Calculated properties

Calculations on a surface Ru atom (bonded to 2 H, 6 Al and 4 Ru; 0.1 Å above the adsorbate-free surface's top heavy atom; one of 3 alike) beside reacted trisilylamine (split into H4NSi3 (on Al and Ru) and 5 × H (on Ru)) on clean RuAl(110) (coverage = 1.00/nm2) with PBEsol ΔSCF on r2SCAN+rVV10 geometries (remark: its lab check passed, but had no case like this; other products may be lower) yield a ruthenium 3d5/2 core-electron binding energy shift (ΔCEBE) from the same level in the substrate of 0.03 eV.

With collision-limit rate theory on CCSD(T)//ωB97X-D3(BJ), we obtain for YCl3 + BH3 → YHCl2 + BH2Cl (gas-phase ligand exchange) (remark: not checked against measurements; no saddle was found, and the real rate may be far lower; the pair may be trapped as a complex) a log10 k_∞ at 100 °C (upper limit, k_∞ in cm³ molecule⁻¹ s⁻¹) of -27.1, a log10 k_∞ at 200 °C (upper limit, k_∞ in cm³ molecule⁻¹ s⁻¹) of -22.9, a log10 k_∞ at 300 °C (upper limit, k_∞ in cm³ molecule⁻¹ s⁻¹) of -20.2 and a log10 k_∞ at 400 °C (upper limit, k_∞ in cm³ molecule⁻¹ s⁻¹) of -18.3.

With vdW-DF2, we obtain for SO2/CoSi2(111), clean surface, Si-Co-Si trilayer termination (molecularly adsorbed at 0.91 per nm²) (remark: not checked against measurements) an adsorption energy (negative if bound) of -1.47 eV.

With LAK, we obtain for Si occupying one Mo lattice site in an a-Al2O3 stack with Mo(110) top and bottom electrodes and excess O at an areal density of 6.2 nm⁻² (outermost electrode layer at interface 1, site coordinated by 6 Mo + 3 O, 8.9×10¹³ cm⁻²) (remark: one site in one model; only its sign was checked against measurements) a change in n-type Schottky barrier height, ΔSBH_n (positive with rising EWF) of 0.22 eV.

With ωB97M-V/C-PCM//B3LYP-D4 with no outer waters and a literature proton hydration energy, we obtain for the aqueous-phase deprotonation [Au(H2O)4]³⁺ → [Au(OH)(H2O)3]²⁺ + H⁺ (remark: the same calculation in ωB97M-V/SMD missed its lab check) a −log K_a at 25 °C of -31.8.

Calculations on gaseous Cr(CO)4 (name: tetracarbonylchromium) with binary-encounter-Bethe (BEB) theory on Hartree-Fock orbitals with an ωB97M-V threshold (remark: not checked against measurements; Hartree-Fock's electronic state may differ from DFT's) yield a total EI cross section (50 eV) of 11.9 Å², a total EI cross section (70 eV) of 13.5 Å², a total EI cross section (100 eV) of 14.0 Å², a total EI cross section (200 eV) of 12.3 Å², a total EI cross section (500 eV) of 7.84 Å² and a total EI cross section (1000 eV) of 4.93 Å².

With DD-PBE0 on HSE06 geometries, we obtain for a V(Ge)-F(i) pair in zinc-blende Si0.5Ge0.5 (an ordered alloy, charge -1, spin 1, about Cs symmetry, nucleus: Ge with 3 Si at 2.39 to 2.42 Å, with the most spin, mean of 3 alike) a ∫(ρ↑ − ρ↓) dV over the atom's Voronoi cell of 0.284 electrons.

Calculations on an O atom (bonded to 2 Ga and 1 Zn; 3.16 Å from the defect) at an O vacancy holding one H (charge -1; as H on metal; the missing O was bonded to 1 In, 1 Ga and 2 Zn; nearest metals Zn at 1.4 Å, Ga at 1.6 Å, Zn at 2.3 Å, In at 2.4 Å and Ga at 3.4 Å) in amorphous multicomponent oxide with In, Ga and Zn cations in a mole ratio of 1:3:2 with r²SCAN (remark: such values missed their lab check; a learned potential made the glass; it may ionize in a larger cell; metals trap two of the electrons, and in HSE06 such forms are almost never as stable as charge +1) yield a C_Q(¹⁷O) of 4.47 MHz and an EFG asymmetry parameter η of 0.60.